DFT results

When a (11-20) slab of AgGaSbCl in R3m (6.5 Å slab) is calculated with PBE, the mean distance to the nearest neighbour is 2.518 Å, the distance between the film's outermost nuclei is 5.089 Å and the shortest distance between two atoms is 2.323 Å. We ran MACE-MPA-0 (machine-learned potential) on a sheet of Hf2TiZrSe7Te and found that its energy of formation is -1.23 eV/atom. When a neutral Se-on-S antisite (site 1 of 2) in Hf3S4Se2 in P-3m1 (36-atom cell) is calculated with HSE06@PBE, the calculated widest gap near the Fermi level is 0.854 eV and the calculated gap between filled and empty levels is 0.854 eV. When a C-on-Si substitution in ordered Sn0.875Si0.125 in P-43m (1 in every 4 substituted) is calculated with PBEsol, the lattice constant a is 6.329 Å, the mean distance from the doped site to its 4 nearest neighbours is 2.277 Å and the change in volume per atom is -2.843 %. We ran SevenNet-0 (machine-learned potential) on Ta3WMo2 in Amm2 and found that its volume is 17.1 Å³/atom. When the (10-10) surface of TaSiC2 in P63mc (5.6 Å film) is calculated with PBEsol, the work function is 3.92 eV. We ran PBE+D3 on a Zn-on-Ga substitution in gallium arsenide in I-4m2 (-3% (001) epitaxial strain, dopant fraction 1/16) and found that its calculated widest gap near the Fermi level is 0.511 eV and its calculated gap between filled and empty levels is 0.000 eV. Experiment gives undoped GaAs (sphalerite, F-43m) a band gap of 1.43 eV (at Γ). We ran r2SCAN on TiSi in Cmmm (remark: doubtful: it includes the strain energy of another functional's geometry) and found that its energy of formation is -0.53 eV/atom. When TiSi (orthorhombic, Pnma) is measured, the formation enthalpy is -39.2 kcal/mol. When a (100) slab of Ti2Mo3 in C2/m (19.0 Å slab) is calculated with RPBE (remark: doubtful: it includes the strain energy of another functional's geometry), the surface energy is 2.27 J/m2. When a Si-on-Ge substitution (next to 3 Ir and 6 Pd) in IrPdGe in P31m (1 in every 9 substituted) is calculated with PBE, the density of states within about 0.4 eV of the Fermi level is 0.673 states/eV per atom. We ran vdW-DF2 on C substituting for N (next to 6 Ti) in Ti3Cr2N5 in R-3m (6.67% C) (remark: not the ground state) and found that its density of states within about 0.4 eV of the Fermi level is 0.394 states/eV per atom, its spin polarisation near the Fermi level is 8.43 %, its net spin moment of the cell is 15.13 μB and its largest spin moment on one atom is 2.509 μB. We ran MACE-MPA-0 (machine-learned potential) on a (110) slab of PtNiGeSi in P4mm (4.7 Å slab) and found that its surface energy is 0.69 J/m2. When a freestanding sheet of HfZrSnSe5S is calculated with optB88-vdW, the energy of mixing from HfZrSnSe6 and HfZrSnS6 as such sheets is -5.948 meV/atom. When a neutral Rb vacancy in Rb2KTaO8 in I-42m (24-atom cell) is calculated with PBEsol, the mean outward shift of the defect site's first shell of neighbours is 0.034 Å and the largest shift of a host atom is 0.100 Å. We ran r²SCAN+D3(BJ) on a neutral native Br interstitial in CdCl2-type cadmium bromide (calculated in a cell of 36 atoms) and found that its net spin moment of the cell is 1 μB and its largest spin moment on one atom is 0.385 μB. When a (110) slab of NbRu2Al in P4/mmm (6.5 Å slab) is calculated with MS2, the density of states within about 0.2 eV of the Fermi level is 0.684 states/eV per atom. When a (10-10) slab of hafnium nitride in P63/mmc (8.2 Å slab) is calculated with AM05, the work function is 3.06 eV. When HfN (Fm-3m) is measured, the work function is 3.7 eV. We ran PBEsol on a (001) slab of Nb5Sb4 in I4/m (5.4 Å slab) and found that its work function is 4.47 eV. We ran PET-OMat-S (machine-learned potential) on a (11-20) slab of ordered In0.5Ga0.5Sb in P3m1 (8.9 Å slab) and found that its surface energy is 0.32 J/m2. When a freestanding sheet of bismuth telluroiodide in P3m1 (1L) is calculated with r²SCAN+D3(BJ) (remark: doubtful), the electron affinity is 4.33 eV. When a Cl-on-I substitution in NiBrI in R3m (1 in every 8 substituted) is calculated with PBE+D3(BJ), the lattice constant a is 3.753 Å, the lattice constant c is 18.29 Å, the mean distance from the doped site to its 3 nearest neighbours is 2.432 Å and the change in volume per atom is -1.523 %. When Pt4Bi3Sb5 in R3 is calculated with PET-OMat-S (machine-learned potential), the energy of formation is -0.35 eV/atom. When a Ge-on-Al substitution in yttrium dialuminide in Fd-3m (1 in every 16 substituted) is calculated with r2SCAN, the substitution energy is -0.08 eV. We ran PBE on Pb substituting for Sb in Hf3Sb in P63/mmc (1 in 6) and found that its density of states within about 0.4 eV of the Fermi level is 0.986 states/eV per atom.